Simulation summary

optB88-vdW gives KCdYF6 [P312] a volume per atom of 18.1 Å^3/atom.
HSE06 gives FeIr₃ [P2/m] a volume per atom of 13.8 Å^3/atom.
r²SCAN gives Cs₂TeI₄Cl₂ [I4/mmm] a volume per atom of 42.8 Å^3/atom.
HSE06 gives Tl₃NbSe₄ [I4̄3m] a volume per atom of 32.0 Å^3/atom.
PET-OMat-S (machine-learned potential) predicts that Mg₃Hg₂O₅ [C2/m] has a volume per atom of 11.9 Å^3/atom.
HSE06 gives LuCo2Ge2 [I4/mmm] (-1.5% uniaxial strain along [001]) a volume per atom of 14.9 Å^3/atom.
BLYP+D3(BJ) predicts that Na2CsNbO4 [I-42m] (-3% biaxial strain in the (001) plane) has a volume per atom of 17.1 Å^3/atom.
LDA gives SnPtTe₄ [P2/m] a volume per atom of 26.7 Å^3/atom.
r²SCAN predicts that Na2HgTe2 [I4/mmm] has a volume per atom of 36.8 Å^3/atom.
rMS-RPBEl gives HfTiIn [P4/nmm] a volume per atom of 21.3 Å^3/atom.
r²SCAN predicts that InGa₂AlO₆ [P1] has a volume per atom of 10.4 Å^3/atom.
r²SCAN-L predicts that NbRhCu₄ [F4̄3m] (at 9 gigapascals) has a volume per atom of 12.4 Å^3/atom.
TM gives Zr₃Ti₆CN₂ [C2/m] (biaxially strained by +1.6% in the (001) plane) a volume per atom of 15.6 Å^3/atom.
SevenNet-0 (machine-learned potential) gives Mg₄Te₃O [P4̄3m] a volume per atom of 27.5 Å^3/atom.
optB86b-vdW gives Ta₅Rh [P4/mmm] (biaxially strained by +2% in the (001) plane) a volume per atom of 17.5 Å^3/atom.
PET-MAD-S 1.6 (machine-learned potential) predicts that In₄GaP₄Sb [Imm2] (at 6 gigapascals) has a volume per atom of 24.1 Å^3/atom.